According to HSE12s, orthorhombic FeO6Pb2Ta (Pmm2) (uniaxial strain ∥ [001]: -1%) (remark: not the ground state) has a total magnetic moment per atom of 0.50 Bohr magnetons per atom.
According to MS-B86bl, Mn3Si (Pm-3n) (spins alternating (111) planes) has a total magnetic moment per atom of 0.00 Bohr magnetons per atom.
According to r2SCAN meta-GGA, tetragonal FSSm (P4/nmm) has a total magnetic moment per atom of 1.67 Bohr magnetons per atom.
At the DFT-LDA level, orthorhombic InNi4 (Imma) shows a total magnetic moment per atom of 0.14 Bohr magnetons per atom.
At the r2SCAN meta-GGA level, Cs2CuVO4 (Cmc21) shows a total magnetic moment per atom of 0.00 Bohr magnetons per atom.
At the MVS level, rhombohedral Br6MoV (R-3) shows a total magnetic moment per atom of 0.62 Bohr magnetons per atom.
At the mBEEF level, U2RuGa8 (P4/mmm) (+0.8% uniaxial strain along [001]) (remark: not the ground state; doubtful) shows a total magnetic moment per atom of 0.41 Bohr magnetons per atom.
At the HSE06 hybrid DFT level, La2NiZrO6 (R-3) (on the lattice of La2NiTiO6) shows a total magnetic moment per atom of 0.20 Bohr magnetons per atom.
At the HSE06 hybrid DFT level, hexagonal MoSe6V2 (P-6m2) (uniaxial ε_[11-20] = +2%, ε⊥ = 0) shows a total magnetic moment per atom of 0.22 Bohr magnetons per atom.
At the DFT (PBEsol) level, tetragonal FeNi4Pt4Ru (P4mm) (under biaxial strain of +1.5% in the (110) plane, other dimensions fixed) shows a total magnetic moment per atom of 0.64 Bohr magnetons per atom.
According to r2SCAN meta-GGA, NaIrF6 (R-3m) has a total magnetic moment per atom of 0.25 Bohr magnetons per atom.
According to r2SCAN meta-GGA, ScMnPb (Pnma) has a total magnetic moment per atom of 0.00 Bohr magnetons per atom.
According to optB88-vdW, tetragonal FeMn2Ni2Pt (P4mm) has a total magnetic moment per atom of 1.95 Bohr magnetons per atom.
At the DFT (PBEsol) level, trigonal Cr2FeO8Sr (P-3m1) (uniaxial strain ∥ [11-20]: +1%) shows a total magnetic moment per atom of 0.33 Bohr magnetons per atom.
According to PBEsol+SOC, U2O2Te (I4/mmm) has a total magnetic moment per atom of 1.02 Bohr magnetons per atom.
At the vdW-DF-cx level, trigonal Pt2SSe5V (P3m1) shows a total magnetic moment per atom of 0.15 Bohr magnetons per atom.
At the r2SCAN meta-GGA level, FeRuCu2O8 (I-4) shows a total magnetic moment per atom of 0.10 Bohr magnetons per atom.
At the r2SCAN meta-GGA level, CrCo7 (P4/mmm) shows a total magnetic moment per atom of 1.86 Bohr magnetons per atom.
At the HSE06 hybrid DFT level, GdNiSi (I41md) shows a total magnetic moment per atom of 2.40 Bohr magnetons per atom.
According to r2SCAN meta-GGA, tetragonal CoTa7 (I4/mmm) has a total magnetic moment per atom of 0.07 Bohr magnetons per atom.
At the DFT (PBEsol) level, cubic AgCr4HgSe8 (F-43m) (parallel spin configuration) shows a total magnetic moment per atom of 0.79 Bohr magnetons per atom.
At the MVS level, tetragonal AgCMnSc2 (P4/mmm) (applied [001]–[110] shear of +2.25%) shows a total magnetic moment per atom of 0.00 Bohr magnetons per atom.
At the DFT (PBEsol) level, Co5Ir2 (C2/m) shows a total magnetic moment per atom of 0.67 Bohr magnetons per atom.
According to r2SCAN meta-GGA, paramontroseite O2V has a total magnetic moment per atom of 0.33 Bohr magnetons per atom.
According to DFT (PBEsol), tetragonal As2Co6La (P4/mmm) has a total magnetic moment per atom of 0.95 Bohr magnetons per atom.
At the OFR2 level, hexagonal Cu3V (P63/mmc) (remark: not the ground state) shows a total magnetic moment per atom of 0.48 Bohr magnetons per atom.
According to rev-vdW-DF2, trigonal Pt2S8VZr (P3m1) (under an applied pressure of 1 GPa) has a total magnetic moment per atom of 0.09 Bohr magnetons per atom.
According to TASK, tetragonal Al2CoIr (P4/mmm) has a total magnetic moment per atom of 0.10 Bohr magnetons per atom.
At the r²SCAN-L level, TaRhCoPt (Pmmm) (-0.5% uniaxial strain along [001]) shows a total magnetic moment per atom of 0.21 Bohr magnetons per atom.
At the r²SCAN+SOC level, tetragonal Ce2S2Te (I4/mmm) shows a total magnetic moment per atom of 0.39 Bohr magnetons per atom.
According to r2SCAN meta-GGA, rhombohedral CoIr2Zr4 (R-3m) (under an applied pressure of 16 GPa) has a total magnetic moment per atom of 0.18 Bohr magnetons per atom.
According to HSE06 hybrid DFT, Fe7InN2 (Fm-3m) (+0.75% biaxial strain in the (001) plane) (remark: doubtful) has a total magnetic moment per atom of 1.85 Bohr magnetons per atom.